First-principles data

r2SCAN+D4 run on La4SeSI4 (space group R-3m) finished: rigidity modulus = 12 GPa, elastic modulus (E) = 30 GPa
r2SCAN+rVV10 run on RbScTe2 (space group R-3m) finished: rigidity modulus = 20 GPa, elastic modulus (E) = 51 GPa
r2SCAN+U run on Hg4Ti6Ta4O25 (space group P2) finished: rigidity modulus = 50 GPa, elastic modulus (E) = 128 GPa
r²SCAN run on Hf3NbC4 (space group P63/mmc) finished: rigidity modulus = 193 GPa, elastic modulus (E) = 465 GPa